HSE06 hybrid DFT predicts that ordered InAs<sub>0.25</sub>P<sub>0.75</sub> [Amm2, #38] has a Heyd–Scuseria–Ernzerhof (HSE06) bulk modulus B of 66.3 GPa, a modulus of rigidity from HSE06 of 34 GPa and a Young's modulus E from the HSE06 hybrid functional of 87 GPa. r2SCAN meta-GGA gives Hf<sub>3</sub>Si<sub>2</sub> [P4/mbm, #127] an enthalpy of formation of -0.84 eV atom⁻¹.